{"compound": "rhombohedral LaAlO3", "space_group": "R-3c", "system": "vacancy of O next to a vacancy of O, in its lowest form at each charge", "method": "HSE06", "remark": "rough, as the host's stress is far from linear; a doubtful electronic state; not checked against measurements", "min eig(Pij), elastic dipole tensor, q = +2, EF − E_VBM = 0 (positive for expansion) [eV]": -2.9, "middle of the three eigenvalues of the elastic dipole P, charge state q = +2, Fermi level pinned at the VBM, P > 0 for expansion [eV]": 0.7, "highest principal component of the elastic dipole tensor, P_max (charge state +2, Fermi level at the valence band maximum, positive for expansion of the host) [eV]": 2.3}
{"compound": "amorphous HfO2 with 6.7 OH per nm²", "system": "reaction [C2H5O]* + MoCl5 → Cl* + [C2H5O]MoCl4 at a full inhibitor layer of ethanol (bound by EtOH + OH* → C2H5O* + H2O; 5.9 per nm²), 1.19 nm² cell, gas at 10 Pa", "method": "transition-state theory on HSE06-D3(BJ)//r2SCAN+rVV10", "remark": "not checked against measurements; an unconfirmed saddle; its electronic state is in doubt; one patch of a glass that a learned potential made; with estimated vibrations", "log10 of the forward rate constant from the adsorbed state (s⁻¹) at 400 °C": 2.6}
{"compound": "As substituting for Si at the coincidence interface of Si-terminated CoSi2(111) with two sheets of graphene", "system": "substituting for Si 4.6 Å from the interface plane, one solute atom per 1.10 nm², matched at 3:7 surface cells, rotated by 10.9°, graphene strained by 0.1% and 0.1%", "method": "r2SCAN+rVV10", "remark": "not checked against measurements; an idealized interface, with no sites tried inside the graphene", "bulk-to-segregation-site energy difference for the solute, substitutional in bulk CoSi2 as reference (negative = exothermic segregation) [eV]": 0.03}
{"compound": "hydroxylated α-cristobalite SiO2(101) (single silanols, 4.9 OH/nm²)", "system": "C atom (in a molecule with no bond to the surface; bonded to 2 C and S) of intact adsorbed PhSH, surface concentration Γ = 0.61 nm⁻²", "method": "PBEsol ΔSCF on r2SCAN+rVV10 geometries", "remark": "not checked against measurements", "core-level C 1s binding-energy shift (relative to C bonded to 2 C and S in gaseous PhSH) [eV]": -0.03}
{"compound": "amorphous indium gallium zinc oxide with an atomic ratio of In:Ga:Zn = 10:1:1", "system": "In atom (with a share of the trapped electrons; neighbours O at 2.09, 2.15, 2.34 and 2.37 Å; nearest metal Zn at 3.14 Å; 1.75 Å from the defect) at an O vacancy (charge 0; the missing O was bonded to 2 In and 1 Zn; nearest metals In at 1.7 Å, In at 1.9 Å, Zn at 2.1 Å, In at 3.4 Å and In at 3.5 Å)", "method": "HSE06 on r2SCAN geometries", "remark": "such values missed their lab check, which had only other elements; a learned potential made the glass; it may ionize in a larger cell", "¹¹⁵In NQCC (C_Q) [MHz]": 226, "quadrupolar asymmetry": 0.59}
{"compound": "bixbyite indium oxide", "system": "Si-on-In substitution complexed with an O interstitial (Si_In–O_i), charge +2, spin 1/2, on the In site with 6 O at a mean 2.19 Å, about C1 symmetry, nucleus: O with 1 Si at 1.77 Å and 2 In at 2.21 to 2.25 Å, 2.36 Å from the atom with the most spin", "method": "HSE06", "smallest-magnitude principal value of the ¹⁷O hyperfine tensor [MHz]": -0.46, "intermediate-magnitude principal value of the ¹⁷O hyperfine tensor [MHz]": -0.56, "oxygen-17 hyperfine interaction tensor eigenvalue farthest from zero [MHz]": -39.4, "core contribution to the ¹⁷O Fermi contact term [MHz]": 11.0}
{"compound": "a-Al2O3 (7.2 OH/nm²)", "system": "reaction HfCp(OMe)3 → Hf(C5H5)(OMe)2* + OMe* (HfCp(OMe)3 = (cyclopentadienyl)trimethoxohafnium), cell footprint 1.11 nm², gas pressure set to 10 Pa", "method": "transition-state theory on r2SCAN+rVV10", "remark": "this method missed its lab check on sticking probabilities; a lower path may exist; crowded by its periodic images; one patch of a glass that a learned potential made; the product can fall back, so it assumes a further step that takes 1 s; the slab has a lower form; with estimated vibrations", "common logarithm of the net per-site reaction rate in s⁻¹ at 150 °C, competition from other reactions ignored": -3.1, "common logarithm of the net per-site reaction rate in s⁻¹ at 250 °C, competition from other reactions ignored": -3.0, "common logarithm of the net per-site reaction rate in s⁻¹ at 350 °C, competition from other reactions ignored": -5.4, "common logarithm of the net per-site reaction rate in s⁻¹ at 450 °C, competition from other reactions ignored": -7.2}
{"compound": "octafluorocyclobutane adsorbed on Ge(100)-(2×1), with one Cl on each dimer atom", "system": "coverage 0.78 per nm², intact", "method": "ωB97M-V//r2SCAN+rVV10", "remark": "not checked against measurements", "E_slab+ads − E_slab − E_ads,free [eV]": -0.25}
{"compound": "formation of SiCl2OCH(CH3)2* and an adsorbed chlorine atom from SiCl3OCH(CH3)2* on silicon-terminated C49-type TiSi2(021) (Miller indices for a < c < b)", "method": "rev-vdW-DF2", "remark": "the saddle is mainly another motion than the bond's breaking", "Si–Cl distance in the transition state, breaking bond [Å]": 2.09, "ν_imag of the transition state (magnitude, slab frozen) [1/cm]": 99, "net QTAIM charge on the adsorbate in the transition state [e]": -0.28, "ZPE(TS) − ZPE(reactant state) [eV]": -0.02}
{"compound": "gaseous GeHFCl", "system": "name: chlorofluorogermyl radical", "method": "binary-encounter-Bethe (BEB) theory on Hartree-Fock orbitals with an ωB97M-V threshold", "remark": "not checked against measurements", "total electron-impact ionization cross section at 70 eV [Å²]": 7.18, "total electron-impact ionization cross section at 100 eV [Å²]": 7.04, "total electron-impact ionization cross section at 200 eV [Å²]": 5.65, "total electron-impact ionization cross section at 500 eV [Å²]": 3.35, "total electron-impact ionization cross section at 1000 eV [Å²]": 2.04}
{"compound": "gas-phase reaction ZnH(CF3) → ZnH + CF3", "method": "a collision-limit estimate on ωB97M(2)//PBE0-D3(BJ)", "remark": "not checked against measurements", "log10 of an upper bound on the high-pressure rate constant in s⁻¹ at 200 °C": -16.6, "log10 of an upper bound on the high-pressure rate constant in s⁻¹ at 300 °C": -10.6, "log10 of an upper bound on the high-pressure rate constant in s⁻¹ at 400 °C": -6.5}
{"compound": "amorphous Ga2O3", "system": "O atom (bonded to 3 Ga; 3.66 Å from the defect) at interstitial H (charge +1; as a hydroxyl; nearest metals Ga at 2.4 Å, Ga at 2.6 Å, Ga at 2.6 Å, Ga at 3.1 Å and Ga at 3.4 Å)", "method": "r2SCAN", "remark": "such values missed their lab check; a learned potential made the glass; includes a lasting rearrangement of the glass", "NQCC C_Q for ¹⁷O [MHz]": 5.73, "quadrupolar asymmetry": 0.09}
{"compound": "V_O + N near the interface of a-HfO2 on a-InGa3Zn2O8", "system": "distance from interface 1 into the amorphous HfO2: 2.0 Å", "method": "HSE06", "remark": "one site in one model; a metastable level; this method missed its lab check", "(0/-1) charge transition level above the VBM of amorphous InGa3Zn2O8 [eV]": 2.12}
{"compound": "amorphous In-Ga-Zn oxide (In:Ga:Zn = 2:3:1)", "system": "Ga atom (bonded to 4 O; 3.57 Å from the defect) at an O vacancy (charge +2; the missing O was bonded to 2 Ga and 1 Zn; nearest metals Zn at 1.6 Å, Ga at 2.4 Å, Ga at 2.7 Å, Zn at 3.5 Å and Ga at 3.5 Å)", "method": "HSE06 on r2SCAN geometries", "remark": "such values missed their lab check; a learned potential made the glass; the sign means little, as η is near 1", "C_Q (e²qQ/h) of ⁷¹Ga [MHz]": -20.0}
{"compound": "splitting of CHCHCC* into co-products C2H2* and C2* on the (110) face of molybdenum", "method": "RPBE//rev-vdW-DF2", "activation energy from the adsorbed reactant [eV]": 0.31}
{"compound": "V_S+V_S pair on neighbouring sites spanning the layer of free-standing 1T-ZrS2 monolayer", "method": "HSE06", "remark": "a further charge may be stable", "q at EF = E_VBM + Eg/2 [e]": 2, "highest stable charge state [e]": 2, "lower limit of the stable charge-state range [e]": 0.00}
{"compound": "reaction RhO(EtCp)* → RhO* + (EtCp)* on Rh(111)", "method": "RPBE//rev-vdW-DF2", "remark": "DFT didn't follow the whole path", "activation energy from the adsorbed reactant [eV]": 1.63}
{"compound": "aqueous cleavage of the Si-N bond of Si(NHSiH3)3-NH2 (a cluster model of silicon nitride) by H2O2 (keeping its O-O bond)", "system": "explicit solvation by 3 further H2O, 1 mol dm⁻³ etchant, by an associative mechanism", "method": "ωB97M-V/C-PCM//B3LYP-D4", "remark": "this method missed its lab check; the change with temperature is unreliable; ωB97M-V's Si-N barriers are far below those from measured etch rates", "log10 of the Eyring rate constant per bond (s⁻¹) at 80 °C and 1 M etchant": 2.3}
{"compound": "a-In-Ga-O (cation ratio In:Ga = 1:2)", "system": "O atom (bonded to 1 In and 2 Ga at 1.85 to 2.07 Å) (the higher in coupling of 2 such), defect-free, melt-quenched sample 1", "method": "LAK on r2SCAN geometries", "remark": "such values missed their lab check; a learned potential made the glass", "NQCC C_Q for ¹⁷O [MHz]": 6.12}
{"compound": "polar orthorhombic (Pca21) ZrO2 with Gd on 6.25% of the cation sites and compensating vacancies on 1.56% of the O sites", "system": "(001) film at 0% biaxial strain, one quasi-random Zr30Gd2O63 cell, uniform polarization reversal with oxygen crossing the cation planes, through Pbcm", "method": "PBEsol", "remark": "not checked against measurements", "ferroelectric switching barrier [meV per formula unit]": 150.8, "ΔE between final and initial polarization states, E_final − E_initial, with dopants kept on their original sites [meV per formula unit]": 14.2, "half of the polarisation reversal 2P_s along the c-axis [μC cm⁻²]": 67.6}
{"compound": "dissociation step *CH3N(CH3)CH2CN(CH3)CH3 → *CH3N(CH3)CH2C + *N(CH3)2 on the (110) facet of NiAl terminated by both Al and Ni", "method": "r2SCAN+rVV10//rev-vdW-DF2", "remark": "not checked against measurements", "reaction energy for separately adsorbed reactants and products [eV]": -0.22}
{"compound": "gaseous TaH", "system": "name: tantalum monohydride", "method": "r2SCAN-D4//ωB97X-D3(BJ)", "remark": "the singlet is spin-contaminated, so the true gap is probably about twice this; a ground state's spin is unsure", "ΔE(triplet → singlet) excluding zero-point energy [eV]": 0.17}
{"compound": "formation of MoO(SiH2F)F3 from MoOF4 and SiH2 via gas-phase insertion", "method": "ωB97X-D3(BJ)", "Hirshfeld charge on Mo in the product [e]": 0.92, "Hirshfeld charge on Si in the product [e]": 0.31}
{"compound": "cubic boron nitride", "system": "C-on-N substitution complexed with a missing B atom (CN–VB), charge-state-specific ground-state geometry", "method": "r2SCAN", "remark": "not checked against measurements", "ΔV_rel (q = -2, EF = EV) [Å³]": 3.3, "V_rel (q = -2, EF = CBM) [Å³]": 2.2, "strain derivative of the defect formation energy, dE_f/dε, for biaxial tension in the (001) plane, q = -2, EF at the VBM [meV/%]": -127, "minimum ∂E_form/∂ε over orientations, uniaxial tension along [110] with lateral relaxation, charge state -2, Fermi level at Ev [meV/%]": -130, "maximum strain derivative of the defect formation energy over orientations, uniaxial tension along [110], charge state -2, Fermi level at the VBM [meV/%]": 3}
{"compound": "gas-phase reaction HfCpCl3 + Si(NH2)4 → Hf(NH2)Cl3 + Si(NH2)3(cyclo[CHCHCHCHCH])", "system": "second reactant: a molecular model of an amino group; surface modeled: silicon nitride", "method": "PW6B95-D3(BJ)//ωB97X-D3(BJ)", "remark": "not checked against measurements", "ΔH of reaction at 298 K [kJ mol⁻¹]": 151.3}
{"compound": "amorphous indium gallium zinc oxide with an atomic ratio of In:Ga:Zn = 1:3:2", "system": "Zn atom (bonded to 4 O at 1.86 to 2.15 Å), defect-free, melt-quenched sample 1", "method": "HSE06 on r2SCAN geometries", "remark": "such values missed their lab check; a learned potential made the glass; the sign means little, as η is near 1", "⁶⁷Zn quadrupolar coupling constant C_Q [MHz]": -25.4}
{"compound": "gas-phase reaction Al(CH3CH(CH2)CH3)2(EtCp) → Al(CH3CH(CH2)CH3)2 + EtCp", "method": "optB88-vdW//PBE0-D3(BJ)", "remark": "not checked against measurements", "molar reaction enthalpy at 298 K [kJ mol⁻¹]": 307.3}
{"compound": "B_i at the θ-CuAl2 (101)[010] STGB", "system": "number of solute atoms per unit GB area = 1.08 nm⁻²", "method": "LAK + Landauer transport", "remark": "the same calculation in r2SCAN missed its lab check on pure metals' clean boundaries; a lower structure of the clean boundary exists; may not be converged", "ΔRA relative to the clean boundary [fΩ m²]": 0.075, "AR [fΩ m²]": 0.752, "mean probability of electron backscattering at the interface [%]": 41.9, "specific Landauer conductance (per unit area) [×10¹⁵ S/m²]": 0.5568}
{"compound": "O vacancy near the interface of SiO2 on Si-strained Si0.5Ge0.5(001)", "system": "in a-SiO2, 3.0 Å from interface 2, site bonded to 2 Si, EF at the Si0.5Ge0.5 VBM, referenced to molecular O2", "method": "HSE06", "remark": "one site in one model; not checked against measurements", "ΔHf (q = 0) [eV]": 6.13}
{"compound": "amorphous In-Ga-Zn oxide (In:Ga:Zn = 3:1:1)", "system": "Zn atom (bonded to 4 O; 3.64 Å from the defect) at an O vacancy holding one H (charge +1; as H on metal; the missing O was bonded to 2 In and 1 Zn; nearest metals In at 1.9 Å, In at 2.2 Å, Zn at 3.0 Å, Ga at 3.2 Å and In at 3.7 Å)", "method": "r2SCAN", "remark": "not checked against measurements; a learned potential made the glass; includes a lasting rearrangement of the glass; without the cell's charged background, about 0.2 eV higher per unit of positive charge; with the core hole its sign may differ", "initial-state ΔBE(Zn 1s) vs. the Zn mean in the defect-free film [eV]": -0.11, "initial-state Zn 1s core-level binding energy shift relative to the same atom in the defect-free structure [eV]": -0.01}
{"compound": "the gas-phase dissociation C2F4 → CF2 + CF2", "system": "parent molecule: tetrafluoroethylene", "method": "ωB97M-V//ωB97X-D3(BJ)", "remark": "not checked against measurements", "bond strength (BDE, 0 K) [eV]": 2.80}
{"compound": "interstitial H in amorphous In-Ga-Zn oxide (In:Ga:Zn = 1:2:1)", "system": "171-atom sample no. 3, Fermi level at the conduction band minimum, against ½H2", "method": "HSE06", "remark": "a learned potential made the glass; not checked against measurements; includes a lasting rearrangement of the glass", "energy of formation at the most favourable site as a hydroxyl group with two neighbouring trapped electrons (charge -1) [eV]": 0.46}